DFT results

Q: What does DFT-PBEsol give for a (001) slab of PbO2 in C2/m (8.4 Å thick film)?
A: The surface formation energy is 0.75 J m⁻².

Q: What does PET-OMat-S (machine-learned potential) give for a (001) slab of Rh2Ta in I41/amd (12.0 Å thick film)?
A: The surface formation energy is 2.64 J m⁻².

Q: What does DFT (LDA) give for a (110) slab of Sn3AsTe2 in I4/mmm (6.1 Å thick film)?
A: The surface formation energy is 0.26 J m⁻².

Q: What does HISS give for a (100) slab of NbScSi in I4/mmm (3.8 Å thick film) (remark: doubtful: it includes the strain energy of another functional's geometry)?
A: The surface formation energy is 2.07 J m⁻².

Task: estimate the DFT-PBEsol result for a (001) slab of TlCl in Fm-3m (12.7 Å thick film).
Answer: surface formation energy 0.07 J m⁻²

Task: estimate the rev-vdW-DF2 result for the (100) surface of SrAg2GeSi in I4mm (6.6 Å film) (remark: doubtful: it includes the strain energy of another functional's geometry).
Answer: surface formation energy 1.08 J m⁻²

Task: estimate the DFT-PBEsol result for the (110) surface of CaMoO4 in I41/amd (7.8 Å film).
Answer: surface formation energy 0.50 J m⁻²

Q: What does r2SCAN+rVV10 give for a (110) slab of Co4Mn in I4/m (11.6 Å thick film)?
A: The surface formation energy is 2.82 J m⁻².

Q: What does HSE12 give for a (010) slab of Ti2Hf3C2N3 in Imm2 (4.5 Å thick film) (remark: doubtful: it includes the strain energy of another functional's geometry)?
A: The surface formation energy is 1.76 J m⁻².

Q: What does PET-OMat-S (machine-learned potential) give for a (11-20) slab of Ga4MgSr in P-6m2 (4.4 Å thick film)?
A: The surface formation energy is 0.55 J m⁻².

Task: estimate the PET-OMat-S (machine-learned potential) result for a (001) slab of Ni7Zr2 in C2/m (6.0 Å thick film).
Answer: surface formation energy 2.16 J m⁻²

Q: What does DFT-r2SCAN give for a (010) slab of Sc2SbBi in Pbcm (3.6 Å thick film)?
A: The surface formation energy is 0.73 J m⁻².

Task: estimate the DFT-r2SCAN result for a (110) slab of ordered ScAs0.5Sb0.5 in P4/mmm (8.4 Å thick film).
Answer: surface formation energy 0.60 J m⁻²

Task: estimate the DFT-PBEsol result for a (10-11) slab of Ga2Ag2Mg2Ba in R-3m (3.9 Å thick film).
Answer: surface formation energy 0.94 J m⁻²

Task: estimate the DFT-PBEsol result for a (100) slab of Al2MgGeN4 in I-42m (9.0 Å thick film).
Answer: surface formation energy 3.60 J m⁻²

Q: What does DFT-PBEsol give for a (101) slab of RhFeTa4 in P4/mcc (5.9 Å thick film)?
A: The surface formation energy is 2.88 J m⁻².

Task: estimate the N12-SX result for the (001) surface of NaIBr3 in P-1 (16.1 Å film) (remark: doubtful: it includes the strain energy of another functional's geometry).
Answer: surface formation energy 0.01 J m⁻²

Task: estimate the DFT-r2SCAN result for the (100) surface of ZrNb2VN4 in Imm2 (4.5 Å film).
Answer: surface formation energy 2.61 J m⁻²

Q: What does DFT-HSE06 give for the (110) surface of Li2O in Fm-3m (4.9 Å film)?
A: The surface formation energy is 1.04 J m⁻².

Task: estimate the DFT-r2SCAN result for a (10-10) slab of Rh2BaSb in R-3m (3.9 Å thick film).
Answer: surface formation energy 1.11 J m⁻²

Q: What does MACE-MPA-0 (machine-learned potential) give for a (111) slab of Ni2As in Fm-3m (15.6 Å thick film)?
A: The surface formation energy is 0.91 J m⁻².

Q: What does MACE-MPA-0 (machine-learned potential) give for a (11-20) slab of Al2NP in R3m (8.7 Å thick film)?
A: The surface formation energy is 0.62 J m⁻².

Q: What does DFT (LDA) give for a (10-10) slab of NiScMg in P-62m (18.2 Å thick film) (remark: doubtful: it includes the strain energy of another functional's geometry)?
A: The surface formation energy is 1.30 J m⁻².

Task: estimate the DFT-r2SCAN result for a (110) slab of RuMnNbTi in P4mm (19.3 Å thick film).
Answer: surface formation energy 2.83 J m⁻²

Task: estimate the DFT-r2SCAN result for the (100) surface of AgCd2GaS4 in I-42m (11.5 Å film).
Answer: surface formation energy 0.69 J m⁻²

Task: estimate the DFT-HSE06 result for a (100) slab of AgAuLaGe2 in I-4m2 (6.5 Å thick film) (remark: doubtful: it includes the strain energy of another functional's geometry).
Answer: surface formation energy 1.19 J m⁻²

Task: estimate the DFT-PBEsol result for a (010) slab of PdCsBr3 in C2/m (10.7 Å thick film).
Answer: surface formation energy 0.05 J m⁻²

Task: estimate the r2SCAN+rVV10 result for a (10-10) slab of Al2Cu3Ti in P63/mmc (7.1 Å thick film).
Answer: surface formation energy 2.19 J m⁻²

Task: estimate the BLYP result for a (100) slab of AlMg2NaS4 in I-42m (9.0 Å thick film) (remark: doubtful: it includes the strain energy of another functional's geometry).
Answer: surface formation energy 0.66 J m⁻²

Task: estimate the DFT-r2SCAN result for a (11-20) slab of BiGa4In in P6/mmm (9.5 Å thick film) (remark: doubtful: it includes the strain energy of another functional's geometry).
Answer: surface formation energy 0.32 J m⁻²

Q: What does DFT-PBEsol give for a (10-10) slab of Cu2Ni7 in P-62m (11.7 Å thick film)?
A: The surface formation energy is 2.05 J m⁻².

Q: What does PET-MAD-S 1.6 (machine-learned potential) give for a (010) slab of RbGeF2Cl in P21/m (18.0 Å thick film)?
A: The surface formation energy is 0.17 J m⁻².